First-principles data

BaVSbO₆ (space group P3̄1c, #163) by r2SCAN => highest polar longitudinal frequency 705 cm-1